Computed values

Task: estimate the HSE06 on r2SCAN+rVV10 geometries result for the perovskite modification of CaZrO₃ ((110) film, biaxial ε∥ = +2%, SG Pnma) (remark: not checked against measurements).
Answer: theoretical electronic band gap 5.72 eV

Q: What does r²SCAN give for t-HfO₂:Mg (P42/nmc) with 3.12% Mg on the cation sublattice and 1.56% charge-compensating V_O on the O sublattice (lattice-matched to the polar phase's (111) plane under +1% biaxial strain, own minimum-energy orientation, cation disorder from a single Hf₃₁MgO₆₃ SQS) (remark: not checked against measurements; the tetragonal cell is distorted, and is tetragonal only on average)?
A: The theoretical electronic band gap (counting any defect levels) is 4.79 eV.